Simulation summary

RuWO5 in Amm2, Se substituting for O (next to 2 Ru and 1 W), 1 in 20 by r²SCAN (remark: doubtful: the cells may differ in a second way, such as a distortion that only some of them made, so their differences needn't come from the stated change) → lattice parameter a 3.692 Å, cell length b 4.168 Å, length of lattice vector c 12.26 Å, average nearest-neighbor distance at the 3-coordinate dopant site 2.437 Å, change in average atomic volume 4.910 %
PdPt4Ru in P4/mmm, (110) surface plane, 5.8 Å thick by HSE → work function 5.4 eV
C3OTi4 in Cmmm by r2SCAN+D3(BJ) → mean density of states in a window of roughly ±0.4 eV centred on E_F 0.305 states/eV per atom
Mg3Zn5Se4Te4 in Pm, neutral Te vacancy (site 2 of 4), 32-atom cell, from the pure elements by r2SCAN+rVV10 (remark: doubtful: it includes the strain energy of another functional's geometry) → E_f 3.6 eV
SrAg2SiSSe3 in P1 by HSE → calculated widest band gap in the vicinity of the Fermi level 1.177 eV, calculated HOMO-LUMO gap 1.177 eV
Nb8Al in Fmmm by rev-vdW-DF2 → mean density of states in a window of roughly ±0.4 eV centred on E_F 1.071 states/eV per atom
YbAu2Si2 in I4/mmm, (100) surface, 8.5 Å film by GGA-PBEsol (remark: doubtful) → mean density of states in a window of roughly ±0.2 eV centred on E_F 1.325 states/eV per atom
O5SiZn2 in Cm, Cu substituting for Zn, 1 out of 8 by PBEsol+U → total spin magnetic moment of the cell 1 μ_B, largest single-site spin moment (m_max) 0.636 μ_B